DFT (r2SCAN) run on Sr5W3O14(001) slab in Cc, monoclinic, outermost layer Sr, subsurface Sr and O finished: outer atoms move out from slab middle (Sr) = -0.58 Å
DFT (r2SCAN) run on SrCu3O4(111) slab in Cmmm, orthorhombic, outermost layer O, subsurface Cu, O and SrCu finished: outer atoms move out from slab middle (O) = -0.30 Å
DFT (r2SCAN) run on ScTi2(001) slab in Cmcm, orthorhombic, outermost layer ScTi2, subsurface ScTi2 finished: outer atoms move out from slab middle (Sc) = 0.13 Å, outer atoms move out from slab middle (Ti) = -0.18 Å
DFT (r2SCAN) run on YScO3(11-20) slab in P63cm, hexagonal, outermost layer Sc3O6, subsurface Y6O6 finished: outer atoms move out from slab middle (Sc) = -0.21 Å